DFT results

LAK on r2SCAN geometries predicts that an O atom (bonded to 3 In; 3.95 Å from the defect) at interstitial H (charge -1; as a hydroxyl; nearest metals Zn at 2.4 Å, Zn at 2.4 Å, Ga at 2.6 Å, In at 2.9 Å and In at 3.5 Å) in amorphous InGaZnO₄ with a low mass density of 5.24 g cm⁻³ (remark: such values missed their lab check; a learned potential made the glass; it may ionize in a larger cell; metals trap two of the electrons, and in HSE06 such forms are almost never as stable as charge +1) has a nuclear quadrupole coupling constant C_Q of ¹⁷O of 4.15 MHz.
LAK on r2SCAN geometries predicts that an O atom (bonded to 1 In, 1 Ga and 1 Zn; to 2 In, 1 Ga and 1 Zn without the defect; 3.39 Å from the defect) at an O vacancy (charge +2; the missing O was bonded to 1 Ga and 2 Zn; nearest metals Zn at 2.4 Å, Ga at 2.5 Å, Zn at 2.7 Å, Zn at 3.0 Å and Zn at 3.4 Å) in amorphous oxide with a metal composition of In:Ga:Zn = 5:1:3 (remark: such values missed their lab check; a learned potential made the glass; includes a lasting rearrangement of the glass) has a nuclear quadrupole coupling constant C_Q of ¹⁷O of 4.24 MHz.
r²SCAN predicts that an O atom (bonded to 1 In and 3 Zn; 3.26 Å from the defect) at an O vacancy (charge 0; the missing O was bonded to 1 In, 1 Ga and 1 Zn; nearest metals Ga at 1.4 Å, In at 1.8 Å, Zn at 2.5 Å, In at 3.5 Å and In at 3.5 Å) in amorphous oxide with a metal composition of In:Ga:Zn = 1:1:4 (remark: such values missed their lab check; a learned potential made the glass; the sign means little, as η is near 1) has a nuclear quadrupole coupling constant C_Q of ¹⁷O of 1.45 MHz and a quadrupolar asymmetry of 0.99.